Simulation summary

scandium trialuminide (No. 221), unsupported (111) film with a thickness of 1.18 nm, made, 5 layers of atoms, upper face decorated with ordered chlorine adatoms at an areal density of 3.5 nm⁻²; PBEsol on rescaled r2SCAN geometries; density of states at the Fermi energy per conductor atom: 0.451 states/(eV atom)